DFT results

formula; space group; system; functional; remark; result
Cu2ZnGa2Se3S2; Cm; -; PBEsol; doubtful: the gap is so narrow that the bands may be inverted; direction-averaged hole mass m_h (harmonic mean) 0.203 m₀
GaInSSe; Pmn21; -; PBEsol; -; "direction-averaged hole mass m_h (harmonic mean) 0.397 m₀; VRH shear modulus G 23.83 GPa; Hill Young's modulus E_H 58.66 GPa; VRH Poisson's ratio 0.231; speed of sound (longitudinal, polycrystalline) 3.538 km/s"
NbSeSI2; P-1; nanosheet, 1 layer thick; optB88-vdW; doubtful; direction-averaged hole mass m_h (harmonic mean) 1.463 m₀
Ca9TeSe2C9; P-62m; -; AM05; -; direction-averaged hole mass m_h (harmonic mean) 0.552 m₀
Ca4O3F2; C2/m; -; r2SCAN+D4; doubtful; direction-averaged hole mass m_h (harmonic mean) 1.704 m₀
AlGa2P3; C222; -; r2SCAN+rVV10; -; direction-averaged hole mass m_h (harmonic mean) 0.272 m₀
Ga3In2P3S3; Pmm2; -; TASK; -; direction-averaged hole mass m_h (harmonic mean) 1.178 m₀
Sn3O4; P21/c; nanosheet, 1 layer thick; rev-vdW-DF2; -; direction-averaged hole mass m_h (harmonic mean) 1.020 m₀